Calculated properties

bare amorphous InGaZnO4, surface Ga atom (bonded to 4 O, and to C of the adsorbate; 1.6 Å below the adsorbate-free surface's top heavy atom) beside intact adsorbed (3-dimethylaminopropyl)dimethylindium, coverage 0.86 per nm² by HSE06 ΔSCF on r2SCAN+rVV10 geometries (remark: its lab check passed, but had no case like this; one small patch, and a learned potential made the glass; partly dissociated, with a bond stretched by over 18%; its calibration, in a metal, may not carry over; at best metastable, as a reacted form is lower) -> Ga 2p3/2 BE (vs. E_vac of the adsorbate-free surface, one-point calibration to experiment) 1122.64 eV
amorphous multicomponent oxide with In, Ga and Zn cations in a mole ratio of 4:2:3, O vacancy (charge +1; the missing O was bonded to 1 In, 1 Ga and 1 Zn; nearest metals Ga at 1.7 Å, In at 2.3 Å, Zn at 2.4 Å, In at 2.9 Å and Zn at 3.2 Å) by LAK on r2SCAN geometries (remark: not checked against measurements; a learned potential made the glass; it may ionize in a larger cell; this form is never the stable one in HSE06) -> RMS field spread σB of the whole In, Ga and H EPR hyperfine pattern about its center of gravity 74.4 mT, rms width of the whole ESR spectrum from In, Ga and H hyperfine coupling with the dominant nucleus omitted 23.2 mT, spin-density participation ratio normalised to a cell of about 170 atoms 0.045
Al/Ir-terminated IrAl(110) with adsorbed cyclo-C(CCH)CCHCHCH by r2SCAN+rVV10//rev-vdW-DF2 (remark: the same calculation in rev-vdW-DF2 missed its lab check) -> E_form using CH4 gas and H2 gas as references 9.13 eV
an extra Zn atom in porous organosilicate glass (SiCOH) with two methyl groups to three Si, charge 0, mean over cells by PBEsol on r2SCAN geometries (remark: not checked against measurements; the glass is a bond-switching model) -> Em (10 Å, from lowest-energy site) 0.04 eV
gallium phosphide, molybdenum substituting for gallium, defect charge -1, conc. 1E20 cm-3, temp. 300 K, relaxation-time approx., w/o free-carrier scattering by PBEsol (partly with r2SCAN force constants) + T-matrix and Boltzmann transport (remark: the same calculation in r2SCAN missed its lab check on dopants that give free carriers; the defect's scattering is probably a little low; from a small supercell, whose images affect the defect strongly) -> vibrational frequency below which modes carry 50% of the phonon heat flux 1.8 THz, phonon MFP at 50% thermal conductivity accumulation 690 nm
a-Al2O3 (7.2 OH/nm²), surface O atom (bonded to 3 Al; accepting an H bond from O; 2.9 Å below the adsorbate-free surface's top heavy atom) beside intact adsorbed SiCl2, 0.90 nm⁻² coverage by HSE06 ΔSCF on r2SCAN+rVV10 geometries (remark: its lab check passed, but had no case like this; one small patch, and a learned potential made the glass; the surface is metastable, as it has a lower form; at best metastable, as a reacted form is lower; a bond of the surface opens) -> O 1s BE (vs. E_vac of the adsorbate-free surface, one-point calibration to experiment) 535.89 eV, O 1s binding energy shift relative to the substrate peak -0.10 eV
amorphous phase of AlN, one Kr atom, bottleneck of one cell, ring atoms: 5 Al and 5 N, center to nearest atom of unperturbed glass: 1.48 Å, shortest contact: 2.50 Å for Kr–Al by rev-vdW-DF2 on r2SCAN+rVV10 geometries (remark: not checked against measurements; a learned potential made the glass; bonds of the glass change; a lower path may be missing) -> ETS − E_gas for permeation (TS: highest point of the easiest path through the glass, gas: free-gas reference state) 8.45 eV, energy barrier for diffusion along the easiest path through the glass (highest point minus lowest-energy site) 5.96 eV
amorphous SiCN:H with a hydrogen content of 39 at.% (simulation cell Si36N22C28H54), reaction Si-H + H2 → Si-H + H2 of one molecule with one Si-H bond, one site selected for low TS energy, d(Si–H) = 1.48 Å, attacked Si with 1 H and 3 C neighbors, leaving H with 1 Si by rev-vdW-DF2 on r2SCAN+rVV10 geometries (remark: not checked against measurements; the glass is a bond-switching model) -> pre-reactive complex energy relative to the separated reactants (free molecule and empty glass) 0.23 eV
aqueous half-reaction [RuF3(OH)2(H2O)]⁻ + e⁻ ⇌ [RuF3(OH)2(H2O)]²⁻ by r2SCAN-D4/SMD//B3LYP-D4 with no outer waters and a literature proton hydration energy (remark: the same calculation in ωB97M-V/SMD missed its lab check; the method's mean absolute error on like measurements is 0.26 V) -> standard reduction potential E° versus the standard hydrogen electrode -0.86 V
gaseous RuO, name: ruthenium monoxide by ωB97M-V//ωB97X-D3(BJ) (remark: a ground state's spin is unsure) -> ΔE_relax (cation, neutral geometry → cation geometry) -0.05 eV
amorphous In-Ga-Zn oxide (In:Ga:Zn = 1:3:6), O atom (neighbours Ga at 1.86 Å (which has 4 O), Zn at 1.95 Å (4 O), Zn at 2.06 Å (4 O), Zn at 2.25 Å (5 O); 2.39 Å from the defect) at interstitial H (charge 0; as H on metal; nearest metals Zn at 1.8 Å, Ga at 2.8 Å, Zn at 2.9 Å, Zn at 3.0 Å and Zn at 3.2 Å) by r2SCAN (remark: a learned potential made the glass; the structure isn't a minimum in HSE06; this form is never the stable one in HSE06) -> s-projected atomic spin population (PAW sphere) 0.002 electrons, p spin population ρp inside the atom's PAW sphere 0.053 electrons
osmium monosilicide [Pm-3m, cubic], silicon-on-osmium antisite by PBEsol + defect scattering theory (remark: not checked against measurements; spin-orbit coupling would change it) -> residual resistivity per atomic percent in the dilute limit 10.0 μΩ cm per at.%